Simulation summary

We ran r2SCAN+rVV10 on Ce-substituted Hf0.5Zr0.5O2 (monoclinic, P21/c) with a Ce cation fraction of 6.25% (fully relaxed, single Hf15Zr15Ce2O64 SQS) and found that its density is 7.897 g/cc and its effective frequency of the polar phonons is 339 cm⁻¹.
We ran r2SCAN+rVV10 on polar orthorhombic (Pca21) Hf0.5Zr0.5O2 with Ca on 3.12% of the cation sites and compensating vacancies on 1.56% of the O sites ((111) thin film under 0% biaxial strain, one quasirandom Zr16Hf15CaO63 supercell) and found that its density is 7.985 g/cc and its effective frequency of the polar phonons is 304 cm⁻¹.
We ran r2SCAN+rVV10 on O-deficient, N-doped tetragonal HfO2 (P42/nmc) with 3.12% N on anion sites and 1.56% compensating vacancies on O sites (coherent with the polar phase's (111) plane at -2% biaxial strain, in its own energetically preferred orientation, Hf32O61N2 simulation cell) (remark: the tetragonal cell is distorted, and is tetragonal only on average) and found that its density is 10.516 g/cc and its effective frequency of the polar phonons is 241 cm⁻¹.
When wurtzite Al0.75Sc0.25N with 8.33% Y on the cation sublattice ((0001) thin film under +3% biaxial strain, one quasirandom Al32Sc12Y4N48 supercell) is calculated with r2SCAN+rVV10, the density is 3.505 g/cc, the effective frequency of polar phonons polarised perpendicular to c is 559 cm⁻¹ and the effective polar phonon frequency along c is 427 cm⁻¹.
We ran r2SCAN+rVV10 on tetragonal (P42/nmc) ZrO2 with Y on 3.12% of the cation sites, Sc on 3.12% of the cation sites and compensating vacancies on 1.56% of the O sites (stress-free, one quasi-random Zr30YScO63 cell) and found that its density is 5.997 g/cc and its effective frequency of the polar phonons is 219 cm⁻¹.
We ran GGA-PBEsol on randomly placed Pt atoms on Ni sites in NiSi (nickel monosilicide) (Pnma, #62) (12% of Ni sites, equivalent to 6.2 per 100 total lattice sites) and found that its density is 7.05 g/cc and its ΔV/V0 vs. the defect-free crystal with equal site count (uncertainty ≥ 0.5 percentage points) is 3.4 %.
We ran r2SCAN+rVV10 on polar orthorhombic (Pca21) Hf0.5Zr0.5O2 with Er on 6.25% of the cation sites and compensating vacancies on 1.56% of the O sites (fully relaxed, single Hf15Zr15Er2O63 SQS) and found that its density is 8.265 g/cc and its effective frequency of the polar phonons is 304 cm⁻¹.
We ran GGA-PBEsol on randomly placed Pt vacancies in PtSi (Pnma) (6.0 per 100 lattice sites, or 12% of the Pt sites) (remark: the perfect host distorts too) and found that its density is 11.5 g/cc and its ΔV/V0 vs. the defect-free crystal with equal site count (uncertainty ≥ 0.5 percentage points) is -3.6 %.
When Ti-substituted HfO2 (monoclinic, P21/c) with a Ti cation fraction of 6.25% (εxx = εyy = -3% referred to the polar phase's (001) plane, this phase's own lowest-energy orientation, one SQS realization, Hf30Ti2O64) is calculated with r2SCAN+rVV10, the density is 10.297 g/cc and the effective frequency of the polar phonons is 366 cm⁻¹.
We ran r2SCAN+rVV10 on P21/c-phase ZrO2 doped with molybdenum (12.5% of cation sites), charge-balanced by cation vacancies (6.25% of cation sites) (fully relaxed, single Zr26Mo4O64 SQS) and found that its density is 5.637 g/cc and its effective frequency of the polar phonons is 337 cm⁻¹.
When randomly placed Al atoms on Hf sites in HfAl3 (I4/mmm, #139) (D0_22 phase, defects on 25% of Hf sites, or 6.2 per 100 total sites) is calculated with GGA-PBEsol, the density is 5.46 g/cc and the ΔV/V0 vs. the defect-free crystal with equal site count (uncertainty ≥ 0.5 percentage points) is -0.6 %.
We ran r2SCAN+rVV10 on monoclinic (P21/c) ZrO2 with Yb on 18.8% of the cation sites and compensating vacancies on 4.69% of the O sites (stress-free, one quasi-random Zr26Yb6O61 cell) (remark: the monoclinic phase is strongly distorted) and found that its density is 6.409 g/cc and its effective frequency of the polar phonons is 324 cm⁻¹.
We ran r2SCAN+rVV10 on wurtzite AlN with 16.7% B on the cation sublattice ((0001) thin film under -1% biaxial strain, one quasirandom Al40B8N48 supercell) and found that its density is 3.377 g/cc, its effective frequency of polar phonons polarised perpendicular to c is 687 cm⁻¹ and its effective polar phonon frequency along c is 612 cm⁻¹.
We ran GGA-PBEsol on a-Mo80N20 (liquid-quenched) (remark: a learned potential made the glass) and found that its density is 9.68 g/cc.
We ran rev-vdW-DF2 on solid Ga2(C6H12NO)2(Me)4 (C6H12NO has SMILES CC([O-])=NC(C)(C)C) (molecular crystal, space group P-1, hypothetical packing copied from the Al analogue) and found that its density is 1.339 g/cc and its Γ-point frequency of the lowest optical branch is 24 cm⁻¹.
We ran r2SCAN+rVV10 on tetragonal P42/nmc ZrO2 co-doped with Al on 6.25% of cation sites and F on 3.12% of anion sites (fully relaxed, single Zr30Al2O62F2 SQS) and found that its density is 5.925 g/cc and its effective frequency of the polar phonons is 231 cm⁻¹.
We ran r2SCAN+rVV10 on polar orthorhombic (Pca21) Hf0.5Zr0.5O2 with Sr on 3.12% of the cation sites and compensating vacancies on 1.56% of the O sites ((001) thin film under 0% biaxial strain, one quasirandom Zr16Hf15SrO63 supercell) and found that its density is 8.041 g/cc and its effective frequency of the polar phonons is 303 cm⁻¹.
When tetragonal P42/nmc ZrO2 with Be substituting 3.12% of the cation sites and charge-compensating vacancies on 1.56% of the O sites (fully relaxed, single Zr31BeO63 SQS) is calculated with r2SCAN+rVV10, the density is 5.961 g/cc.
When randomly placed Ni vacancies in Ni5Al3 (Cmmm) (6.2 per 100 lattice sites, or 10% of the Ni sites) is calculated with GGA-PBEsol (remark: a cell changed shape, which a film might not allow), the density is 6.47 g/cc and the ΔV/V0 vs. the defect-free crystal with equal site count (uncertainty ≥ 0.5 percentage points) is -1.9 %.
We ran rev-vdW-DF2 on SiBr4(cr) (molecular crystal, sp. gr. P21/c, Z(primitive) = 4) and found that its density is 3.472 g/cc, its cell edge length parallel to the unique axis is 6.676 Å and its Γ-point frequency of the lowest optical branch is 24 cm⁻¹.
When P42/nmc-phase HfO2 with 6.25% La cation substitution, charge-compensated by vacancies on 1.56% of O sites, plus uncompensated vacancies on another 3.12% of O sites (fully relaxed, single Hf30La2O61 SQS) is calculated with r2SCAN+rVV10 (remark: the tetragonal cell is distorted, and is tetragonal only on average), the density is 10.230 g/cc and the effective frequency of the polar phonons is 240 cm⁻¹.
We ran rev-vdW-DF2 on solid Ga(C5H7O3)3 (C5H7O3 has SMILES COC(=O)C=C(C)[O-]) (hypothetical molecular crystal isostructural with its aluminum counterpart, space group P-1, 2 formula units per primitive cell) and found that its density is 1.518 g/cc.
When polar orthorhombic (Pca21) ZrO2 with Sc on 6.25% of the cation sites and compensating vacancies on 1.56% of the O sites ((111) thin film under -3% biaxial strain, one quasirandom Zr30Sc2O63 supercell) is calculated with r2SCAN+rVV10, the density is 6.074 g/cc and the effective frequency of the polar phonons is 316 cm⁻¹.
When phosphosilicate glass with one P to eight Si is calculated with r2SCAN+rVV10 (remark: the glass is a bond-switching model), the density is 2.31 g/cc.
We ran r2SCAN+rVV10 on P42/nmc tetragonal ZrO2 containing 12.5% indium and 12.5% tantalum on the metal sites (fully relaxed, single Zr24In4Ta4O64 SQS) and found that its density is 6.737 g/cc and its effective frequency of the polar phonons is 189 cm⁻¹.
When Al-substituted m-phase Hf0.5Zr0.5O2 (P21/c) with an Al cation fraction of 6.25% and a compensating O-vacancy fraction of 1.56% (εxx = εyy = +2% referred to the polar phase's (111) plane, this phase's own lowest-energy orientation, one SQS realization, Hf15Zr15Al2O63) is calculated with r2SCAN+rVV10, the density is 7.975 g/cc and the effective frequency of the polar phonons is 328 cm⁻¹.
We ran r2SCAN+rVV10 on P21/c monoclinic ZrO2 with cation-site Ta (3.12%) and anion-site N (1.56%) (fully relaxed, single Zr31TaO63N SQS) and found that its density is 5.981 g/cc and its effective frequency of the polar phonons is 349 cm⁻¹.
When Sc/Ta co-substituted Pca2₁ HfO2 (Sc on 3.12% of cation sites, Ta on 3.12% of cation sites) (fully relaxed, single Hf30ScTaO64 SQS) is calculated with r2SCAN+rVV10, the density is 10.382 g/cc and the effective frequency of the polar phonons is 311 cm⁻¹.
When tetragonal P42/nmc ZrO2 with Y substituting 6.25% of the cation sites and charge-compensating vacancies on 1.56% of the O sites (εxx = εyy = 0% referred to the polar phase's (001) plane, this phase's own lowest-energy orientation, one SQS realization, Zr30Y2O63) is calculated with r2SCAN+rVV10, the density is 5.964 g/cc and the effective frequency of the polar phonons is 211 cm⁻¹.
When solid Ru(C9H11O)(C5H5) (C9H11O has SMILES CCCC([O-])=C1C=CC=C1) (molecular crystal, space group P212121, 4 formula units per primitive cell, hypothetical packing copied from the Fe analogue) is calculated with rev-vdW-DF2, the density is 1.729 g/cc, the shortest lattice parameter is 5.580 Å, the second largest of the lattice parameters a, b and c is 10.027 Å and the greatest of the three unit-cell edge lengths is 20.697 Å.
When randomly placed interstitial O atoms in CoAl (cobalt aluminide) (Pm-3m, #221) (2.8 for every 100 atomic sites of the perfect crystal) is calculated with GGA-PBEsol (remark: the interstitials may not be on their most stable site), the density is 6.25 g/cc and the ΔV/V0 vs. the defect-free crystal with equal site count (uncertainty ≥ 0.5 percentage points) is 2.8 %.
We ran r2SCAN+rVV10 on wurtzite ZnO doped with Mg (25% of all cation sites), with the dopants restricted to alternating c-planes (supercell of Zn36Mg12O48, σij = 0 for all components) and found that its density is 5.041 g/cc, its effective frequency of polar phonons polarised perpendicular to c is 430 cm⁻¹ and its effective polar phonon frequency along c is 404 cm⁻¹.